Mg2Pd8P in P4/mmm
functional: DFT (r2SCAN)
interband ε2 (0.5 eV): 41
interband ε2 (0.75 eV): 38
interband ε2 (1 eV): 25
interband ε2 (1.25 eV): 28
interband ε2 (1.5 eV): 30
interband ε2 (2 eV): 21